Computed values

formula  symmetry  system  theory  result
Pt2Mo-type Ni2V  -  uniaxially strained by +3% along [001]  DFT (LDA)  theoretical band gap 0.00 eV
zinc-blende GaN  F-43m  +2.4% shear strain between [110] and [001]  DFT-r2SCAN  energy relative to the unstrained cell 3.362 meV/atom; shear stress 3.889 GPa
AlSiW6  Pm-3  -  DFT-HSE06  volume 15.0 Å³ per atom
Nb2P4TiW  Pmm2  -  HISS  volume 14.9 Å³ per atom